Calculated properties

## Y2Pd3Au4 [#12]
r2SCAN results
4d-projected local density of states at the Fermi level per eV per yttrium atom: 0.58
4d-projected local density of states at the Fermi level per eV per palladium atom: 0.18
5d-projected local density of states at the Fermi level per eV per gold atom: 0.069

## Fe3Ga2 [R-3m]
r2SCAN results
unscreened Drude ħω_p: 3.89 eV
minimum unscreened ħω_p over polarizations: 3.58 eV
position of the lowest plasmon resonance: 16.15 eV
plasmonic FOM (−Re ε/Im ε) at 633 nm: 0.17
solar absorptance of an opaque sample: 40 %
VLT (10 nm film): 21 %

## SrEuAu2P2 [#164]
r2SCAN results
magnetic moment: 1.17 μB per atom

## Zr4Os2C [Fd-3m]
r2SCAN results
occupation n_4d per Zr atom: 2.9
DOS-weighted average of E − EF over occupied Zr 4d states: -2.37 eV
occupation n_5d per Os atom: 7.0
DOS-weighted average of E − EF over occupied Os 5d states: -2.45 eV
occupation n_2p per C atom: 3.3
DOS-weighted average of E − EF over occupied C 2p states: -2.75 eV

## ordered Hf0.5Zr0.5Zn [#123]
r2SCAN results
average Bader volume per Hf atom: 16.7 Å³
average Bader volume per Zr atom: 16.9 Å³
average Bader volume per Zn atom: 19.2 Å³

## Na14Cd2O9 [#147]
r2SCAN shifted to the HSE06 gap results
RI (long-wavelength limit): 1.72
ε_inf: 2.95
index of refraction at 589 nm: 1.80
birefringence Δn at long wavelengths: 0.001
refractive-index anisotropy at 589 nm: 0.001
constringence: 8.8

## BaEuI4 [C2/c]
r2SCAN+rVV10 shifted to the HSE06 gap results
RI (long-wavelength limit): 1.85
ε_inf: 3.42
index of refraction at 589 nm: 1.89
birefringence Δn at long wavelengths: 0.018
refractive-index anisotropy at 589 nm: 0.022
constringence: 28

## SrAg5Al2 [#71]
r2SCAN results
atomic volume: 20.6 Å3/atom